Ti<sub>3</sub>Au<sub>2</sub>NiInAl<sub>2</sub> (Amm2), on the lattice of Ti3Ir2NiInAl2 by DFT-r2SCAN → calculated band gap 0.00 eV
TiAlO3 (R-3), +1% biaxial strain in the (0001) plane, other dimensions held by DFT-HSE06 → magnetization M 0.20 Bohr magnetons per atom